Calculated properties

BaMnSb (P4/nmm)
functional: r²SCAN
remark: not the ground state
formation energy: -0.7 eV/atom

BrMgPSe2 (No. 12)
functional: r2SCAN+D4
remark: doubtful: it includes the strain energy of another functional's geometry
formation energy: -0.8 eV/atom